V on Ir(100) in pseudomorphic registry / r2SCAN+rVV10 (remark: this method missed its lab check on wetting) / energy cost per film atom of growing monolayer 1 from strain-free bulk metal (negative when wetting is favoured) -0.72 eV / energy cost per atom of growing monolayer 2 from strain-free bulk metal -0.03 eV / energy cost per atom of growing monolayer 3 from strain-free bulk metal 0.27 eV / Δγ for the first monolayer, bulk-metal reference -1.58 J/m² / Eb(1 ML) = (E_slab + N E_atom − EML/slab)/N 5.63 eV / energy per film atom to move the first monolayer from on top of the substrate to just below its top layer -0.85 eV
pseudomorphically strained Hf thin film on an adsorbate-free TiC(100) substrate / rev-vdW-DF2 (remark: the same calculation in r2SCAN+rVV10 missed its lab check on wetting) / energy cost per film atom of growing monolayer 1 from strain-free bulk metal (negative when wetting is favoured) 0.06 eV / energy cost per atom of growing monolayer 2 from strain-free bulk metal -0.24 eV / energy cost per atom of growing monolayer 3 from strain-free bulk metal 0.10 eV / Δγ for the first monolayer, bulk-metal reference 0.11 J/m² / Eb(1 ML) = (E_slab + N E_atom − EML/slab)/N 6.42 eV